amorphous In-Ga-Zn-O (In:Ga:Zn = 1:1:4), Zn atom (bonded to 4 O; 2.61 Å from the defect) at an O vacancy (charge +2; the missing O was bonded to 2 Ga and 1 Zn; nearest metals Zn at 2.6 Å, Ga at 3.0 Å, Zn at 3.1 Å, Ga at 3.1 Å and In at 3.1 Å) / HSE06 on r²SCAN geometries (remark: such values missed their lab check; a learned potential made the glass; includes a lasting rearrangement of the glass) / C_Q(⁶⁷Zn) 23.1 MHz
MoSi2 (space group I4/mmm), Ag(Si) center / r²SCAN (remark: not checked against measurements; may not be converged with the cell's size) / Ag impurity formation energy, referenced to bulk Ag and bulk Si 3.01 eV